Calculated properties

CuNb2PS2 [P63mc], element: Cu, temperature: 600, vacancies: 0
functional: PET-MAD, by classical dynamics
remark: an upper limit
log10 of Cu's tracer diffusion coefficient (or its upper limit) at 600 K in the perfect crystal, in dynamics under a universal potential: -6.01 cm²/s

TlCuSc2Se4 [R3m], element: Cu, temperature: 600, vacancies: 0
functional: PET-MAD, by classical dynamics
remark: an upper limit
log10 of Cu's tracer diffusion coefficient (or its upper limit) at 600 K in the perfect crystal, in dynamics under a universal potential: -5.51 cm²/s
log10 of Cu's ionic conductivity (or its upper limit) at 600 K in the perfect crystal, in dynamics under a universal potential: -1.12 S/cm

KCuSc2S4 [#160], element: Cu, temperature: 600, vacancies: 0
functional: PET-MAD, by classical dynamics
remark: an upper limit
log10 of Cu's tracer diffusion coefficient (or its upper limit) at 600 K in the perfect crystal, in dynamics under a universal potential: -5.95 cm²/s
log10 of Cu's ionic conductivity (or its upper limit) at 600 K in the perfect crystal, in dynamics under a universal potential: -1.51 S/cm

TlCu3Se2 [#12], element: Cu, temperature: 600, vacancies: 0
functional: PET-MAD, by classical dynamics
remark: an upper limit
log10 of Cu's tracer diffusion coefficient (or its upper limit) at 600 K in the perfect crystal, in dynamics under a universal potential: -6.63 cm²/s
log10 of Cu's ionic conductivity (or its upper limit) at 600 K in the perfect crystal, in dynamics under a universal potential: -1.42 S/cm